Computed values

| Compound | Symmetry | Method | Remark | Result |
|---|---|---|---|---|
| MoTa4Ti | No. 216 | PET-OMat-S (machine-learned potential) | - | E_form 0.26 eV atom⁻¹ |
| VAg3Te4 | No. 215 | PBEsol | doubtful | effective mass of electrons 2.77 m_0 |